Computed values

## bixbyite Lu2O3(110)/cubic Rb2PtCl6(110) stack
r2SCAN+rVV10 results
work of separation (WoS): 0.371 J m-2
shortest interatomic distance across the interface: 2.82 Å
interface dipole Δ: -0.174 eV

## rutile-type IrO2(110)/trigonal MgI2(0001) stack
r2SCAN+rVV10 results
remark: this method failed a lab check: work of separation
work of separation (WoS): 0.341 J m-2

## P63/mmc MoTe2(0001) on Fm-3m MgO(100)
r2SCAN+rVV10 results
work of separation (WoS): 0.415 J m-2
shortest interatomic distance across the interface: 3.29 Å
interface dipole Δ: -0.0140 eV

## hexagonal Ru(0001)/tetragonal Ti5Si4(001) stack
r2SCAN+rVV10 results
work of separation (WoS): 4.28 J m-2
shortest interatomic distance across the interface: 2.27 Å
work function of the film minus that of the substrate: 0.809 eV

## face-centered cubic Pt(111)/TiSi2(001) [Fddd] stack
r2SCAN+rVV10 results
work of separation (WoS): 5.19 J m-2
shortest interatomic distance across the interface: 2.34 Å
work function of the film minus that of the substrate: 2.25 eV

## interface between Pd(001) and MgGa2O4(001)
r2SCAN+rVV10 results
remark: this method failed a lab check: a work of adhesion's change between two substrates
interfacial cleavage energy: 1.14 J m-2
interfacial work of adhesion (bounded above by 2γ of the metal): 1.14 J m-2
contact angle: 117 deg

## cubic KCl(100)/B1 MgO(100) stack
r2SCAN+rVV10 results
work of separation (WoS): 0.283 J m-2
shortest interatomic distance across the interface: 2.93 Å
interface dipole Δ: -0.574 eV

## trigonal CaMg2N2(10-11)/cubic ZnSe(110) stack
r2SCAN+rVV10 results
work of separation (WoS): 0.557 J m-2
shortest interatomic distance across the interface: 1.98 Å
interface dipole Δ: -1.56 eV

## P-3m1 Ta2C(0001) on Pbcn Mo2C(010)
r2SCAN+rVV10 results
work of separation (WoS): 5.33 J m-2
shortest interatomic distance across the interface: 2.17 Å
work function of the film minus that of the substrate: 0.647 eV

## t-ZrO2(100)/zinc-blende BN(110) stack
r2SCAN+rVV10 results
work of separation (WoS): 2.44 J m-2
shortest interatomic distance across the interface: 1.53 Å
interface dipole Δ: -2.71 eV

## Fm-3m Ir(100) on Pm-3m ScAl3(100)
r2SCAN+rVV10 results
work of separation (WoS): 5.31 J m-2
shortest interatomic distance across the interface: 2.41 Å
work function of the film minus that of the substrate: 1.30 eV

## P-3m1 Nd2O3(0001) on Pbam Ca2SnO4(010)
r2SCAN+rVV10 results
work of separation (WoS): 1.73 J m-2
shortest interatomic distance across the interface: 2.04 Å
interface dipole Δ: -0.737 eV

## cubic PtAl(100)/cubic CaO(100) stack
r2SCAN+rVV10 results
remark: this method failed a lab check: work of separation
work of separation (WoS): 1.61 J m-2

## hexagonal NbAu2(11-20)/tetragonal Ba2ZrO4(001) stack
r2SCAN+rVV10 results
remark: this method failed a lab check: work of separation
work of separation (WoS): 1.44 J m-2

## P63mc BeO(10-10) on P63mc GaN(10-10)
r2SCAN+rVV10 results
work of separation (WoS): 0.866 J m-2
shortest interatomic distance across the interface: 1.80 Å
interface dipole Δ: -0.214 eV

## cubic NaF(100)/rhombohedral NaRhO2(10-14) stack
r2SCAN+rVV10 results
work of separation (WoS): 1.26 J m-2
shortest interatomic distance across the interface: 2.22 Å
interface dipole Δ: -1.31 eV

## P-6m2 WC(10-10) on P63/mmc Be(0001)
r2SCAN+rVV10 results
work of separation (WoS): 4.29 J m-2
shortest interatomic distance across the interface: 1.73 Å
work function of the film minus that of the substrate: 0.0744 eV

## rutile-type RuO2(100)/hexagonal Ta2GaC(0001) stack, lattice match 2
r2SCAN+rVV10 results
work of separation (WoS): 5.24 J m-2
shortest interatomic distance across the interface: 1.92 Å
work function of the film minus that of the substrate: 0.719 eV

## bixbyite Dy2O3(110)/α-CaF2(110) stack
r2SCAN+rVV10 results
work of separation (WoS): 2.02 J m-2
shortest interatomic distance across the interface: 2.22 Å
interface dipole Δ: 0.194 eV

## Fd-3m LaNi2(100) on P4132 Nb3Al2C(100)
r2SCAN+rVV10 results
work of separation (WoS): 3.52 J m-2
shortest interatomic distance across the interface: 1.92 Å
work function of the film minus that of the substrate: -1.03 eV

## bixbyite Gd2O3(110)/cubic SiGe(110) stack
r2SCAN+rVV10 results
work of separation (WoS): 2.01 J m-2
shortest interatomic distance across the interface: 1.70 Å
interface dipole Δ: -3.27 eV

## P42/mnm MgF2(100) on R-3c AlF3(01-12)
r2SCAN+rVV10 results
work of separation (WoS): 1.26 J m-2
shortest interatomic distance across the interface: 1.85 Å
interface dipole Δ: -2.00 eV

## orthorhombic Ni2Si(001)/B3 AlSb(110) stack
r2SCAN+rVV10 results
remark: this method failed a lab check: work of separation
work of separation (WoS): 2.14 J m-2

## trigonal TiSe2(0001)/hexagonal Pm(0001) stack, lattice match 2
r2SCAN+rVV10 results
work of separation (WoS): 2.83 J m-2
shortest interatomic distance across the interface: 2.99 Å
work function of the film minus that of the substrate: 2.30 eV